Computed values

bixbyite In$_{2}$O$_{3}$, ($\mathrm{Ga_{In}}$ + $\mathrm{N_{O}}$) complex, charge 0, spin 1/2, on the In site with 6 O at a mean 2.19 Å, about C1 symmetry, nucleus: In with 6 O at 2.13 to 2.23 Å, 4.19 Å from the atom with the most spin by r2SCAN on HSE06 geometries (remark: the isotropic part lacks core polarization) -> isotropic ¹¹⁵In hyperfine coupling a -15.3 MHz, axial ¹¹⁵In hyperfine coupling b (A∥ = a + 2b) 0.75 MHz